DFT results

[r2SCAN meta-GGA] Cd2PbS2Se (#8): mean electronic relative permittivity = 6.158, long-wavelength refractive index (mean over directions) = 2.482